At the PBEsol level, tetragonal CrGeAl2 (space group I4/mmm) (shear strain of +5.4% between the [100] and [001] directions) shows a mean nearest-neighbor separation of 2.642 Å, a minimum first-shell distance around Al of 2.633 Å and a distance from Al to its farthest first-shell neighbor of 2.848 Å.
According to MN12-SX, RuS4 (space group C2/c) has a theoretical band gap of 0.00 eV.
At the PET-OMat-S (machine-learned potential) level, monoclinic Li7Cu (space group C2/m) shows a B0 of 17 GPa.
At the mTASK level, trigonal LaHfBiO6 (space group P312) (remark: doubtful: the run may have ended in a false, metastable or unconverged electronic or spin state) shows a theoretical band gap of 3.12 eV.
According to HSE06, rhombohedral Ag3TaS3Te (space group R3m) (remark: doubtful) has a me* of 1.15 mₑ.
According to WC, monoclinic lead manganese tungstate (space group C2/m) has a maximum site-projected spin moment of 4.413 Bohr magnetons.
At the PET-OMat-S (machine-learned potential) level, trigonal TiW3C2N2 (space group P3m1) shows an average volume per atom of 10.4 A^3/atom.
According to PBEsol, rhombohedral Sn5STe4 (space group R3m) (+1% equibiaxial strain in (11-20)) has a strain perpendicular to the (11-20) plane of -0.582 %.
At the vdW-DF-cx level, Ga2SiSe (space group Fdd2) shows an average volume per atom of 23.8 A^3/atom.
According to HSE06, rhombohedral Al3B2P3As2 (space group R3m) (remark: doubtful: it includes the strain energy of another functional's geometry) has a formation energy from the elements of -0.30 eV atom⁻¹.
At the LDA level, orthorhombic MnFe3Al2 (space group Cmmm) shows a total magnetic moment per atom of 0.25 μ_B/atom.
At the mBJ level, monoclinic Cu4CoSi2S7 (space group C2) (remark: not the ground state) shows a maximum site-projected spin moment of 2.517 Bohr magnetons.